DFT results

(010) Zn$_{3}$CdS$_{2}$Se$_{2}$ surface (space group Cm), slab thickness = 7.9 Å; DFT (LDA); electron affinity: 3.94 eV
CaTlI$_{3}$ (calcium thallium iodide), atomically thin sheet; HSE12; electron affinity: 2.29 eV
BaSr$_{2}$Fe$_{2}$O$_{6}$ (barium strontium iron oxide) (space group I4/mmm), (101) slab, slab thickness = 7.6 Å; DFT-HSE06 (remark: not the ground state; doubtful: this k-mesh is coarse for a metal); electron affinity: 2.52 eV
(100) MgCaSrAsSb surface (space group Cmc2$_{1}$), slab thickness = 4.5 Å; BLYP; electron affinity: 2.10 eV
NpI$_{3}$ (neptunium iodide) (space group Cmcm), atomically thin sheet, layer count 1; HISS; electron affinity: 3.74 eV
(100) ordered Mg$_{0.5}$Zn$_{0.5}$O surface (space group Pmmn), slab thickness = 4.5 Å; DFT-HSE06; electron affinity: 4.08 eV
Mg2MnCl6 (space group C2/m), sheet, 1 layer; vdW-DF-C09; electron affinity: 4.46 eV
(100) ordered Ga$_{0.4}$Al$_{0.6}$P surface (space group C2), slab thickness = 8.6 Å; DFT-r2SCAN; electron affinity: 4.59 eV
AgCl (space group P42/mnm), (110) surface, 17.5 Å film; HISS (remark: doubtful: the cells may differ in a second way, such as a distortion that only some of them made, so their differences needn't come from the stated change); electron affinity: 4.27 eV; vs measured: AgCl (Fm-3m): electron affinity 3 eV
Cs2PdHgCl6 (space group I4/mmm), (100) surface, 14.8 Å film; optB88-vdW; electron affinity: 4.81 eV
CaSn$_{2}$S$_{5}$ (calcium tin sulfide) (space group Pmmn), atomically thin sheet, thickness of 3 layers; N12; electron affinity: 4.86 eV
Cd5S2Se3 (space group I-4m2), (100) surface, 4.2 Å film; DFT-PBEsol; electron affinity: 3.85 eV